DFT results

crystal  system  theory  remark  result  observed
Nb5Si3 in contact with Ge(111)  -  r2SCAN with HSE06 band edges  -  barrier height ΦBn 0.61 eV; barrier height ΦBp 0.05 eV  -
InGaSb2(100) [zincblende (110)] covered by TaB(001)  -  r2SCAN+rVV10  -  shortest film–substrate distance 2.09 angstrom; interface dipole barrier -1.07 eV  -
InxAl1−xN (x = 0.0625)/GaN, strained to GaN (0001)  -  HSE06+SOC  this method failed a lab check: barrier for holes  valence band step from GaN to In0.0625Al0.9375N -0.521 eV  -
AlxGa1−xAs (x = 0.375)/AlAs1−xPx (x = 0.4375), strained to GaAs (001)  -  HSE06+SOC  -  conduction band step from Al0.375Ga0.625As to AlAs0.5625P0.4375 -0.415 eV; valence band step from AlAs0.5625P0.4375 to Al0.375Ga0.625As 0.516 eV; calculated bandgap of Al0.375Ga0.625As 1.812 eV; calculated bandgap of AlAs0.5625P0.4375 1.914 eV  -
Bi(01-12) deposited on Ba3P2O8(0001)  -  r2SCAN+rVV10 with HSE06 band edges  this method failed a lab check: a barrier's change between two metals on one substrate  barrier height ΦBn 5.13 eV; barrier height ΦBp 1.93 eV  -
PbSe(110) covered by Si3Ge(112) [diamond structure (110)]  -  r2SCAN+rVV10  -  work of separation W_sep 1.17 J m-2; shortest film–substrate distance 2.29 angstrom  -
Pbcn W2C(010) on Immm CsO(011)  -  r2SCAN+rVV10  this method failed a lab check: work of separation  work of separation W_sep 0.45 J m-2  -
BaZrO3(100) covered by InN(11-20)  -  r2SCAN+rVV10  -  work of separation W_sep 2.29 J m-2; shortest film–substrate distance 2.14 angstrom; interface dipole barrier 1.01 eV  -
PtAs2(100) covered by InGaO3(11-20)  -  r2SCAN+rVV10  -  work of separation W_sep 1.50 J m-2; shortest film–substrate distance 1.77 angstrom; interface dipole barrier -1.06 eV  -
Hf in contact with CdS(000-1)  -  r2SCAN with HSE06 band edges  this method failed a lab check: a barrier's change between two contacts on one III–V crystal; this method failed a lab check: a barrier's change between two nitrides or other such compounds on Si or Ge  barrier height ΦBn 0.04 eV; barrier height ΦBp 2.12 eV  -
BaH2(001)/Rb2PtCl6(111) interface  -  r2SCAN+rVV10 with HSE06 band edges  -  valence band step from Rb2PtCl6 to BaH2 2.23 eV; conduction band step from Rb2PtCl6 to BaH2 3.09 eV  -
I-42d AgInSe2(110) on R3m Sb2TeSe2(0001)  -  r2SCAN+rVV10  -  work of separation W_sep 0.22 J m-2; shortest film–substrate distance 3.58 angstrom  -
Au3In on Cd2SeTe(110)  -  r²SCAN  -  interfacial energy σ 0.43 J m-2  -
ErSi in contact with Si(100), with Hf segregated at the interface  -  r2SCAN with HSE06 band edges  this method failed its lab check; 4f levels left out  barrier height ΦBn 0.39 eV; barrier height ΦBp 0.72 eV  -
Ga0.6Ge0.4O1.24N0.31 in contact with GaN  -  r²SCAN  a learned potential made the glass  dielectric film density 4.561 g cm⁻³; ε_inf (insulator) 3.438  -
Ni(111)–HfO2(100) (polar orthorhombic hafnia structure) interface  -  r2SCAN+rVV10 with HSE06 band edges  -  barrier height ΦBn 2.15 eV  Ni on HfO2: Schottky barrier for electrons = 3.4 eV (ALD film on (100) Si, internal photoemission)
amorphous Tm2O3 on GaN  -  r2SCAN with hybrid band edges  a learned potential made the glass; 4f levels left out  valence band offset (barrier for holes) 1.169 eV  -
BaZnOS(010)/Sr2Si(010) interface  -  r2SCAN+rVV10 with HSE06 band edges  -  valence band step from Sr2Si to BaZnOS -2.49 eV; conduction band step from Sr2Si to BaZnOS 0.09 eV  -
TaSn2 in contact with GaAs(100)  -  r²SCAN  -  interfacial energy σ 0.84 J m-2  -
Cd0.4375Mg0.5625S0.25Se0.75/In0.5625Al0.4375As on InP(110)  -  HSE06+SOC  -  valence band step from In0.5625Al0.4375As to Cd0.4375Mg0.5625S0.25Se0.75 -1.291 eV; calculated bandgap of Cd0.4375Mg0.5625S0.25Se0.75 2.573 eV; calculated bandgap of In0.5625Al0.4375As 1.299 eV  -
Sb-for-As substitution at the Pd/GaAs interface, Pd(001) on GaAs(001)  1.56·10¹⁴ at./cm²  r²SCAN  an idealized interface; this method failed its lab check on Si and Ge  n-type SBH 0.58 eV; p-type Schottky barrier height 0.38 eV  -
Pm-3m NdZn(100) on P-1 Mg2V2O7(001)  -  r2SCAN+rVV10  this method failed a lab check: work of separation  work of separation W_sep 2.58 J m-2  -
GaSb(110)/InAs(110) interface  -  r2SCAN+rVV10  this method missed its lab check  conduction band step from InAs to GaSb 0.86 eV  the interface of GaSb with InAs: conduction band offset = 0.88 eV (in size)
hexagonal CdS(10-10) covered by BaSnO3(100)  -  r2SCAN+rVV10  -  work of separation W_sep 0.87 J m-2; shortest film–substrate distance 2.25 angstrom; interface dipole barrier -1.35 eV  -